First-principles data

The (110) surface of Co1 Ga1 Ge1 Ru1 [F-43m] (t_film = 4.2 Å) was studied in PBEsol, where its calculated bandgap equals 0.00 eV.
The (010) surface of ordered Sn0.4Ge0.6S0.4Se0.6 [Cm] (t_film = 7.9 Å) was studied in WC, where its conduction band minimum below the vacuum level equals 3.86 eV.
Within BEEF-vdW, C6 Nb4 Ta1 Ti1 [P1] is found to have an electronic density of states near the Fermi level (within about 0.4 eV) of 0.346 states/eV per atom.
The (100) surface of Hf2MoZn2 [Cmmm] (3.6 Å film) was studied in r2SCAN, where its electron work function equals 3.51 eV.